{"compound": "gas-phase dissociative ionization e⁻ + NbCl5(NCMe) → NbCl4(NCMe)⁺ + Cl + 2 e⁻", "system": "NCMe: acetonitrile", "method": "r2SCAN-D4//ωB97X-D3(BJ)", "remark": "not checked against measurements", "thermodynamic threshold energy at 0 K [eV]": 9.93}
{"compound": "oxygen vacancy near the interface between amorphous Al2O3 and SnO(001)", "system": "2.8 Å inside the SnO layer from interface no. 2, 4-fold Sn coordination", "method": "HSE06+D3(BJ)", "remark": "one site in one model; not converged with the cell's size; this method missed its lab check", "spacing of the (q/q−1) and (q+1/q) charge transition levels, U_eff = ε(q/q−1) − ε(q+1/q), at q = +1 [eV]": 0.12}